crystal & space group & case & theory & remark & result \\
\hline
LiNbO3-type InFeO3 & R3c & Cd substituting for Fe, 25% Cd & HSEsol & not the ground state; doubtful: the run may have ended in a false, metastable or unconverged electronic or spin state & net spin moment of the cell 12 μB \\
Cu3Au-type MnNi$_{3}$ & - & neutral C interstitial defect, 32-atom host supercell & PBEsol & - & net spin moment of the cell 37.8 μB; largest spin moment on one atom 3.205 μB \\